Simulation summary

formula, system, functional, remark, d_min(Zn-Mo) [angstrom], q_Bader(Zn solute) [e], normal expansion relative to the clean grain boundary [angstrom]
zinc in the core of the Σ = 19 (116)[1-10] symmetric tilt CSL boundary in bcc molybdenum, "Mo-site substitution, solute areal density 3.27 nm⁻²", r²SCAN, the solute changed the boundary's structure, 2.57, -0.45, -0.25